Simulation summary

| compound | symmetry | case | theory | isomer shift δ(¹¹⁹Sn) [mm/s] |
|---|---|---|---|---|
| intermetallic Zr₅Sn₄ | P6₃/mcm, no. 193 | element: Sn | r²SCAN+rVV10, calibrated | 1.75 |
| SnSb₃ (tin antimonide) | R3̄m, no. 166 | element: Sn | r²SCAN+rVV10, calibrated | 2.61 |